Simulation summary

Cs2HF(11-20) surface in R-3m, 6.5 Å thick film; PBEsol; height difference between the highest and lowest nuclei in the film: 4.508 Å; shortest interatomic distance: 2.803 Å
ScH2Cl in P6/mmm, (11-20) surface, 5.4 Å film; PBE; height difference between the highest and lowest nuclei in the film: 4.497 Å; shortest interatomic distance: 1.907 Å
Mg2OsH6(1 1 1) surface in Fm-3m, 15.3 Å thick film; PBEsol; height difference between the highest and lowest nuclei in the film: 13.63 Å; shortest interatomic distance: 1.695 Å
La4N2S3 in Pnnm, (100) surface, 13.6 Å film; PBE (remark: doubtful: the cells may differ in a second way, such as a distortion that only some of them made, so their differences needn't come from the stated change); height difference between the highest and lowest nuclei in the film: 13.27 Å
cuprite (Cu2O), (1 1 1) face, 7.3 Å thick film; r²SCAN (remark: doubtful); height difference between the highest and lowest nuclei in the film: 6.143 Å
C14 Laves phase NbFe2 in P63/mmc, (10-10) surface, 8.1 Å film; PBEsol (remark: doubtful); height difference between the highest and lowest nuclei in the film: 6.863 Å
ordered Si0.5Ge0.5O2(1 0 0) surface in P21, 4.4 Å thick film; PBEsol; height difference between the highest and lowest nuclei in the film: 2.334 Å; shortest interatomic distance: 1.605 Å
δ-TiH2(1 1 0) surface in Fm-3m, 10.9 Å thick film; PBE; height difference between the highest and lowest nuclei in the film: 9.498 Å; shortest interatomic distance: 1.794 Å
stishovite (SiO2) in P42/mnm, (001) surface, 5.4 Å film; PBE (remark: doubtful); height difference between the highest and lowest nuclei in the film: 6.141 Å
HCdOCl(11-20) surface in P63mc, 5.5 Å thick film; r²SCAN; height difference between the highest and lowest nuclei in the film: 4.832 Å; shortest interatomic distance: 0.965 Å
ε-HfH2(1 0 0) surface in I4/mmm, 5.2 Å thick film; PBEsol; height difference between the highest and lowest nuclei in the film: 3.524 Å; shortest interatomic distance: 1.885 Å
Cs3HF2(0 0 1) surface in Immm, 19.2 Å thick film; r²SCAN; height difference between the highest and lowest nuclei in the film: 17.38 Å; shortest interatomic distance: 2.883 Å